DFT results

At the DFT-PBEsol level, BaTiNb2O8 in C2/m, no. 12 shows an elastic Debye temperature of 321.1 K.
According to HISS, PNO2Br6 in C2/m, no. 12 has a computed band gap of 1.41 eV.
According to rVV10, In2Ga2S3Se in Cm, no. 8 (+3% biaxial strain in the (100) plane, other dimensions held) has an energy relative to the unstrained cell of 13.41 meV/atom and a mean in-plane stress, positive in tension of 2.597 GPa.
According to LAK, YRu2Ge2 in I4/mmm, no. 139 (on the lattice of CaRu2Ge2) has a density of states within about 0.2 eV of the Fermi level of 0.472 states/eV per atom.